NbRu2Ta3W2 [Pmm2], neutral Ta vacancy defect (site 2 of 3), 32-atom supercell, referenced to the pure elements
functional: PBEsol
E_f: 4.12 eV

tetragonal cerium niobate
functional: PBEsol
near-E_F spin polarization: 76.29 %
largest single-site spin moment (m_max): 0.855 μ_B